r²SCAN, from the optical spectrum predicts that monoclinic Ca2 Ga1 Pt2 (C2/c) has a free-carrier plasma energy of 2.57 eV.